Computed values

Crystal  System  Functional  Remark  Surface-modification-induced change in vacuum level relative to the electrostatic potential at the slab center [eV]
mixed H/Cl-terminated Ge(110), made from the one-H-per-top-Ge-atom surface by replacing 2.2 H per nm² with Cl  in-plane supercell area: 1.36 nm2  HSE06//r²SCAN+rVV10  r2SCAN+rVV10 missed its lab check on level shifts  0.70
β-Si3N4(10-10) (4.5 NH2/nm², 4.5 NH/nm²) after uptake of 0.8 HF/nm²  in-plane supercell area: 1.32 nm2  rev-vdW-DF2//r²SCAN+rVV10  -  -0.12